DFT results

La2Au (Cmcm)
functional: DFT-r2SCAN
formation enthalpy: -0.6 eV per atom

CsW3Se9 (P1)
functional: r²SCAN+rVV10
total magnetic moment per atom: 0.0 Bohr magnetons per atom

PdTeS (Pca2_1)
functional: DFT-r2SCAN
ρ: 6.11 g/cc
energy relative to the most stable decomposition products: 35 meV per atom
atomisation energy per atom: 3.41 eV per atom

YSeI (Pmmn)
functional: rev-vdW-DF2
total magnetic moment per atom: 0.0 Bohr magnetons per atom